a Ge vacancy near the interface of pseudomorphic Si0.75Ge0.25 on Si(001), 4.9 Å into the Si0.75Ge0.25 from interface 1, at a site bonded to 1 Ge + 3 Si | hybrid DFT (HSE06) (remark: one site in one model; this method missed its lab check) | transition level above valence band of Si0.75Ge0.25 (0/-1) 0.51 eV | transition level below conduction band of Si0.75Ge0.25 (0/-1) 0.40 eV | transition level above valence band of Si (0/-1) 0.77 eV | transition level below conduction band of Si (0/-1) 0.36 eV | transition level above valence band of Si0.75Ge0.25 (-1/-2) 0.72 eV | transition level below conduction band of Si0.75Ge0.25 (-1/-2) 0.19 eV
a Ge vacancy near the interface of SiO2 on Si0.75Ge0.25(001) strained to Si, 2.1 Å into the Si0.75Ge0.25 from interface 1, at a site bonded to 1 Ge + 3 Si | HISS (remark: one site in one model; the defect moves or rebonds away from this site; includes a wider rearrangement of the stack; the same calculation in HSE06 missed its lab check) | transition level above valence band of Si0.75Ge0.25 (0/-2) 1.09 eV